First-principles data

## 2H-tungsten diselenide, complex of a nitrogen dopant on a selenium site and a nitrogen dopant on a selenium site (N$_{Se}$–N$_{Se}$), 2H polytype, at the measured lattice, charge 0, Cs symmetry, local vibrational mode: the 4th highest of 8, shared by the defect's N and N
r2SCAN results
ν$_{harm}$: 567 cm⁻¹
harmonic vibrational wavenumber after double ¹⁴N → ¹⁵N substitution of the defect's two N atoms: 548 cm⁻¹

## initially bare Al(111), then modified (added Br: 1.2 per nm²), recoil ejection of Br from the surface, kick along the outward normal to the Br atom, which has 1 Br-Al bond to the surface and is outermost, 0.83 nm² cell at 0 K, one trajectory after a recoil of 3.66 eV, the departing fragment being the kicked atoms with any ligands that hung on them, less any that have broken away
r2SCAN molecular dynamics results
restoring force acting on the outgoing fragment, t = 17.5 fs: 1.62 eV/Å
restoring force acting on the outgoing fragment, t = 38.52 fs: 1.60 eV/Å
restoring force acting on the outgoing fragment, t = 61.86 fs: 1.68 eV/Å
restoring force acting on the outgoing fragment, t = 94.65 fs: 2.02 eV/Å
restoring force acting on the outgoing fragment, t = 147.63 fs: -2.68 eV/Å
restoring force acting on the outgoing fragment, t = 178.79 fs: 1.88 eV/Å

## magnesium and germanium co-doped AlN, rocksalt phase, at 25% and 25% of the cation sites, respectively, fully relaxed, single Al$_{24}$Mg$_{12}$Ge$_{12}$N$_{48}$ SQS
PBEsol results
remark: not checked against measurements
a-axis length: 4.143 Å

## CH$_3$CO(ads) → CH$_3$C(ads) + O(ads) on Al/Cu-terminated η2-CuAl(001) in the b < c < a axis setting
harmonic transition-state theory on rev-vdW-DF2 results
remark: this method missed its lab check on barriers
log₁₀ of the forward rate constant k$_f$ (s⁻¹) at 200 °C: 4.4
log₁₀ of the forward rate constant k$_f$ (s⁻¹) at 300 °C: 5.7
log₁₀ of the forward rate constant k$_f$ (s⁻¹) at 400 °C: 6.7
log10 of the reverse rate constant in s⁻¹ at 300 °C, per site at unit coverages: 1.9

## HfSiO4 (space group I41/amd), Ti on Hf's site, charge -1, spin 1/2, about D2d symmetry, nucleus: Ti with 8 O at 2.12 to 2.27 Å, part of the defect and with the most spin
HSE06 results
local spin population from Voronoi analysis: 0.924 electrons
site-projected net spin of s character (PAW sphere): 0.005 electrons
p contribution to the site's PAW-sphere spin magnetisation: 0.005 electrons
d-projected spin magnetization within the atom's PAW sphere: 0.897 electrons

## amorphous phase of In-Ga-Zn-O with 3:2:1 cation stoichiometry, O atom (bonded to 2 In and 1 Zn; to 2 In and 2 Zn without the defect; 2.52 Å from the defect) at interstitial H (charge -1; as H on metal; nearest metals Zn at 1.8 Å, In at 1.8 Å, In at 2.7 Å, Zn at 3.3 Å and Zn at 3.3 Å)
HSE06 on r2SCAN geometries results
remark: such values missed their lab check; a learned potential made the glass; usually not the lowest form at this charge; the sign means little, as η is near 1
¹⁷O quadrupolar coupling constant C_Q: 4.66 MHz

## the reaction Ir(C2H4)2(acac)* → Ir(C2H4)(acac)* + C2H4* on Ir(111) precovered with 15.5 Zn per nm², 1.61 nm² cell, acac: acetylacetonate
RPBE//rev-vdW-DF2 results
apparent activation energy relative to the gas-phase reactant: 1.91 eV

## sapphire (aluminum oxide), complex of an interstitial hydrogen atom and an yttrium dopant on an aluminum site (H$_{i}$–Y$_{Al}$), charge 0, spin 1/2, about C1 symmetry, nucleus: O with 3 Al at 1.87 to 1.94 Å, 1 H at 2.03 Å and 1 Y at 2.29 Å, 2.03 Å from the atom with the most spin
PBEsol on HSE06 geometries results
remark: this charge is never the stable one
¹⁷O isotropic hyperfine coupling constant: -44.5 MHz
anisotropic ¹⁷O hyperfine coupling constant b (A∥ = a + 2b): -12.1 MHz
e²qQ/h for ¹⁷O: 2.68 MHz
local spin population from Voronoi analysis: 0.070 electrons

## hydroxylated α-cristobalite SiO$_2$(101) (single silanols, 4.9 OH/nm²), band of the symmetric N-C stretch of CH3 bonded to N (3 modes per cell) at the reacting site after the step Zr-O-H* + Hf(NMe2)4 → Zr-O-Hf(NMe2)3* + HNMe2 (earlier: ZrCl4 binds at O-H and loses Cl as HCl, then H2O replaces the grafted group's Cl with OH, releasing HCl (three times)), in-plane cell area of 1.6 nm²
r2SCAN+rVV10 results
remark: the product may have lower forms
average bond length for the stretching mode: 1.454 Å
longitudinal Cartesian force constant between the bonded atoms: 19.8 eV/Å²
share of the assigned vibration in the band: 77 %

## amorphous In-Ga oxide (In:Ga = 1:1), O atom (bonded to 1 In and 2 Ga; 2.60 Å from the defect) at an O vacancy holding two H (charge 0; as two H on metals; the missing O was bonded to 2 In and 1 Ga; nearest metals Ga at 1.7 Å, In at 2.2 Å, In at 2.2 Å, In at 3.6 Å and Ga at 3.7 Å)
HSE06 on r2SCAN geometries results
remark: such values missed their lab check; a learned potential made the glass
¹⁷O quadrupolar coupling constant C_Q: 5.77 MHz

## attack by H$_2$O$_2$, with retention of its O–O bond, that ruptures the Sc–O bond of a Sc(OH)$_2$(H$_2$O)-OSc(OH)$_2$(H$_2$O) cluster representing Sc$_2$O$_3$ in aqueous medium, 3 extra explicit H2O, [etchant] = 1 M, incoming ligand coordinates to the metal first
LC-ωPBE-D3(BJ)/SMD//B3LYP-D4 results
remark: this method missed its lab check; includes the metal's uptake of water; the metal may hold too few waters; forms with a further bridge, which can be much lower, were left out
complexation free energy at 25 °C (reactant complex minus separated reactants): -61.1 kJ/mol
ΔG$_{TS1}$ relative to the sum of the isolated reactants (Sc–O bond making, T = 25 °C): -41.8 kJ/mol
relative Gibbs energy of intermediate 1 (bond intact, new group other than H2O on the metal center, 25 °C, separated reactants = 0): -64.9 kJ/mol
second-intermediate free energy referenced to the free reactants (bond not yet broken, entering group other than water bonded to the metal, 25 °C): -75.2 kJ/mol
relative Gibbs energy of TS3 (Sc-O scission, 25 °C, separated reactants = 0): -34.1 kJ/mol
free energy of the product complex with respect to the isolated reactants at 25 °C: -51.2 kJ/mol

## monoclinic arsenic selenide (space group P2$_1$/c), palladium dopant on an arsenic site (Pd$_{As}$), Wyckoff 4e, CN = 3 (Se), ⟨d⟩ = 2.42 Å, μ = μ(pure element) for each species
HSE06 results
remark: a hybrid suits this metal reservoir poorly; not checked against measurements
formation energy (E$_F$ = E$_g$/2): 0.66 eV
most stable charge state with the Fermi level at midgap: 0.00 e
defect formation energy ΔH$_D$,q (q = +1, E$_F$ = E$_V$): 0.23 eV
defect formation energy ΔH$_D$,q (q = 0, E$_F$ = E$_V$): 0.66 eV
defect formation energy ΔH$_D$,q (q = -1, E$_F$ = E$_V$): 1.68 eV
defect formation energy ΔH$_D$,q (q = -3, E$_F$ = E$_V$): 5.26 eV

## borophosphosilicate glass (Si$_{28}$B$_6$P$_4$O$_{75}$, B:P:Si = 3:2:14), reaction P=O + H2 → P(H)-OH of one molecule with one P=O bond, at one 1.46 Å bond picked for a low transition state, with the attacked P bonded to O at 1.46, O at 1.56, O at 1.57 and O at 1.58 Å, and the double bond's O to 1 P
r2SCAN+rVV10 results
remark: this method missed its lab check on reaction energies; the glass is a bond-switching model
ΔG$_r$ (T = 25 °C, p$_i$ = 1 bar for every gas): 0.99 eV
ΔG$_r$ (T = 400 °C, p$_i$ = 1 bar for every gas): 1.51 eV
ΔG$_r$ (T = 900 °C, p$_i$ = 1 bar for every gas): 2.22 eV

## CuAl2 (space group I4/mcm), free-standing 1.1 nm thick (100) film, 11 atomic layers, both faces Al-terminated and cut 1.09 Å above the next Al layer, with 3.5 H atoms/nm² adsorbed in an ordered layer on the top face
r2SCAN results
remark: this method missed its lab check on elements' work functions; partly reconstructed from the ideal cut
(Φ$_{top}$ + Φ$_{bottom}$)/2: 4.63 eV

## bare CoSi2(111), ending in a Si-Co-Si trilayer, ordered monolayer of the phosphonic acid C8H19O3P (R-PO(OH)2 → RPO3H* + ½ H2, R = octyl), coverage 4.1 molecules nm⁻², 2 per surface cell
optB88-vdW on rev-vdW-DF2 geometries results
remark: not checked against measurements; noisy by about 0.05 eV
surface work function prior to functionalisation: 5.32 eV

## a single Al adatom on Ru(0001) under 3% of biaxial tension
transition-state theory on RPBE with r2SCAN+rVV10's prefactor results
remark: not checked against measurements
Γ$_{hop}$ per path in the easiest direction at 25 °C: 1.1e+09 s⁻¹
Γ$_{hop}$ per path in the easiest direction at 100 °C: 5.7e+09 s⁻¹
Γ$_{hop}$ per path in the easiest direction at 250 °C: 3.7e+10 s⁻¹
Γ$_{hop}$ per path in the easiest direction at 400 °C: 1.1e+11 s⁻¹

## near-interface N vacancy in HfO$_2$/GaN(0001), 3.5 Å deep in GaN from interface 2, the N-polar (000-1) face of GaN in contact with HfO$_2$, 4-fold Ga coordinated
r2SCAN results
remark: one site in one model; one charge is only metastable; the same calculation in HSE06 missed its lab check
energy of the +1/0 transition level relative to the valence-band edge of GaN: 2.59 eV
energy of the +1/-1 transition level relative to the valence-band edge of GaN: 2.52 eV
energy of the 0/-1 transition level relative to the valence-band edge of GaN: 2.45 eV

## Al$_2$O$_3$ layer on the (0001) surface of GaN, N dangling bond (backed by three Ga) with O in place of the N (charge 0; 1.2 Å into the GaN from the interface at the N face (000-1) of GaN; nearest its centre are O at 0.0 Å, Ga at 1.9 Å and Ga at 1.9 Å) in a stack
PBEsol on HSE06 geometries results
remark: atoms' shifts narrowly missed their lab check; one small model of the interface; the glass has partly ordered
defect-induced Ga 2p core-level binding energy shift (initial-state approximation, mean of 3 atoms at 1.9 Å from the defect centre): 0.06 eV
defect-induced N 1s core-level binding energy shift (initial-state approximation, mean of 3 atoms at 3.0 Å from the defect centre): -0.02 eV
defect-induced Ga 2p BE shift in the initial-state approximation (one atom, 3.0 Å from the defect center): -0.01 eV
defect-induced N 1s core-level binding energy shift (initial-state approximation, mean of 6 atoms at 3.2 Å from the defect centre): 0.09 eV
defect-induced O 1s BE shift in the initial-state approximation (one atom, 3.5 Å from the defect center): -0.10 eV
defect-induced O 1s BE shift in the initial-state approximation (one atom, 3.6 Å from the defect center): -0.08 eV

## Cl2 adsorbed on hydroxylated bixbyite In2O3(111), with 3.4 bridging OH per nm², coverage 0.56 per nm², intact
rev-vdW-DF2//r2SCAN+rVV10 results
remark: not checked against measurements; partly dissociated, with a bond stretched by over 18%; a bond of the surface opens
E$_{ad}$ (negative values indicate attraction to the surface): -0.79 eV

## hydroxylated β-Ga$_2$O$_3$(010) with a terminal-OH coverage of 5.8 per nm² and a bridging-OH coverage of 5.8 per nm², reaction OH* + HCOOH → O2CH* + H2O (surface group's replacement), A = 1.37 nm² per surface cell
rev-vdW-DF2//r2SCAN+rVV10 results
remark: not checked against measurements; no saddle was found; the barrier from the intact adsorbed state is unknown
max(E$_j$ − E$_i$) over all states i and later states j of the reaction path, including the desorbed state: 0.69 eV

## LiNbO3-type lithium tantalate, phosphorus dopant on a tantalum site (P$_{Ta}$)
DD-RSH-CAM results
(+2/0) defect level above the top of the valence band: 2.72 eV
(+2/0) defect level below the bottom of the conduction band: 3.82 eV
(0/-2) defect level above the top of the valence band: 5.25 eV
(0/-2) defect level below the bottom of the conduction band: 1.30 eV

## 4H-silicon carbide, lanthanum dopant on a carbon site (La$_{C}$), 4H, La substituting for C(h) in an off-center geometry, charge +2, 1 unpaired electron, [La_C] = 1e20 cm⁻³, free-carrier scattering not included
r2SCAN + T-matrix and Boltzmann transport results
remark: this method missed its lab check on dopants that give free carriers; the defect's scattering is probably a little low; leaves out scattering by the defect's spin or reorientation
average phonon-defect scattering rate at 2 THz due to force-constant changes only: 0.44 ns⁻¹
average phonon-defect scattering rate at 3 THz due to force-constant changes only: 2.6 ns⁻¹
average phonon-defect scattering rate at 4 THz due to force-constant changes only: 11 ns⁻¹
average phonon-defect scattering rate at 6 THz due to force-constant changes only: 170 ns⁻¹
average phonon-defect scattering rate at 8 THz due to force-constant changes only: 230 ns⁻¹
average phonon-defect scattering rate at 12 THz due to force-constant changes only: 180 ns⁻¹

## the reaction H2* → 2 H* on Al-terminated RuAl(100) precovered with 5.6 Cl per nm², 1.07 nm² cell
harmonic transition-state theory on r2SCAN+rVV10//rev-vdW-DF2 results
remark: the same calculation in rev-vdW-DF2 missed its lab check on clean surfaces' barriers; the search may have missed a lower arrangement of the layer
log₁₀ of the forward rate constant k$_f$ (s⁻¹) at 200 °C: 1.9
log₁₀ of the forward rate constant k$_f$ (s⁻¹) at 300 °C: 3.7
log₁₀ of the forward rate constant k$_f$ (s⁻¹) at 400 °C: 4.9
log10 of the reverse rate constant in s⁻¹ at 300 °C, per site at unit coverages: -2.5
log10 of the reactive sticking probability at 300 °C, assuming no blocking by the layer: -8.8

## H-terminated Si$_{0.5}$Ge$_{0.5}$(100)-(2×1) with one H per dimer atom, etch step H2O2(g) → H2O (near the surface, with no covalent bond to it) + O (on a further Ge and its neighbour Ge), with the surface's Ge-Ge and Ge-Ge parted (the first reaction of H2O2 near the Ge-Ge back bond of (*Ge)(*Si)(*SiH)GeH), near the site: one Ge that starts bonded to Si at 2.38, Ge at 2.44, Ge at 2.44 and Ge at 2.46 Å, 1.22 nm² cell
RPBE//r2SCAN+rVV10 results
remark: r2SCAN+rVV10 missed its lab check on barriers; another bond may react more easily; one random arrangement of the alloy
activation energy from the adsorbed state: 0.69 eV
ΔE‡ measured from the separated reactants: 0.82 eV
reverse barrier: 2.07 eV
overall activation energy (maximum energy increase from any state to any subsequent state): 0.82 eV

## lattice diffusion of Ru in Mo
PBEsol results
remark: the same calculation in r2SCAN missed its lab check
diffusion barrier of the Ru_MoV_Mo pair: 1.13 eV

## Dy2O3 (space group Ia-3), Ca on Dy's site, on the 8a site with 6 O neighbours at a mean 2.28 Å
DD-RSH-CAM results
off-centre displacement of the Ca atom at charge +1: 0.11 Å

## bare MgO(100), ordered monolayer of the thiol C18H38S (R-SH → RS* + H*, R = octadecyl, H* on a surface anion), 4.55 molecules per nm², 2 per cell
optB88-vdW on rev-vdW-DF2 geometries results
remark: not checked against measurements; protons moved, so the layer isn't quite the equation's product
ΔE$_{rxn}$ per molecule (vs uncoated surface + gas, negative if favourable): -2.69 eV

## bare tetragonal SrTiO3(001), TiO2-ended, recoil ejection of Sr from the surface, strontium at a depth of 1.85 Å from the slab's highest atom, attached through 12 Sr–O bonds, recoiling perpendicularly outward, 0 K, 1.21 nm² cell
RPBE on r2SCAN geometries results
remark: not checked against measurements
vertical dissociation energy for removing a neutral strontium atom at fixed geometry: 8.59 eV

## intermediate in the aqueous cleavage of the Si-O bond of Si(OH)3-OH by F⁻, 6 further explicit waters, etchant at 1 mol/L, associative path; at this point: adduct
B3LYP-D4/C-PCM results
length of the Si–O bond to the leaving group: 1.735 Å
new-bond length d(Si–F): 1.749 Å
angle between the newly formed bond and the leaving-group bond: 179 °

## amorphous phase of In-Ga-Zn-O with 1:2:1 cation stoichiometry, O atom (bonded to 1 In, 1 Ga and 2 Zn; 3.74 Å from the defect) at an O vacancy (charge 0; the missing O was bonded to 1 In and 2 Zn; nearest metals Zn at 1.6 Å, In at 1.6 Å, Zn at 1.9 Å, Ga at 3.4 Å and Ga at 3.6 Å)
r2SCAN results
remark: not checked against measurements; a learned potential made the glass; with the core hole its sign may differ
initial-state O 1s core-level shift (CLS) from the mean O binding energy in the defect-free film: 0.28 eV
change in the atom's initial-state O 1s binding energy on introducing the defect: 0.09 eV

## diamond (carbon), gold at a substitutional site (Au$_{C}$), total spin moment of 2 μB in the -1 charge state and 1 μB in the -2 charge state
HISS results
remark: such values missed their lab check
vertical emission energy for radiative capture of an electron by the defect in charge state -1: 0.79 eV
Franck-Condon photoionization energy for electron release from charge -2: 1.13 eV
vertical emission energy for radiative hole capture at charge state -2: 4.89 eV
vertical absorption energy for exciting a valence band electron to the defect at charge -1: 5.23 eV

## O$_3$/anatase-TiO$_2$(001), clean surface, coverage 0.78 × 10¹⁴ cm⁻², molecular state
r2SCAN+rVV10 results
remark: the real surface's reconstruction is left out; the surface is metastable, as it has a lower form; at best metastable, as a reacted form is lower in r2SCAN+rVV10; a bond of the surface opens
shortest O_ads–Ti_surf bond distance: 1.86 Å
shortest bond from adsorbed O to substrate O: 1.45 Å
largest change in O–O bond distance upon adsorption: 0.185 Å